DFT results

At the PBE+D3(BJ) level, a free-standing 2D crystal of 4H-gallium selenide (1 layer) shows an average electron effective mass of 0.16 mₑ. According to PBE+D3(BJ), a free-standing 2D crystal of Bi2Sb4Se3Te6 (space group C2/m, #12) (1 layer) has a calculated Eg of 0.8 eV. At the GGA-PBEsol level, the (110) surface of PtAl4 (space group I4/m) (13.1 Å film) shows a vacuum work function of 4.4 eV. According to optB88-vdW, α-tungsten disilicide(110) (4.5 Å film) has a calculated Eg of 0.0 eV. Measurements on WSi2 (hexagonal, P6222) find a band gap of 0.4 eV (film, resistivity vs temperature).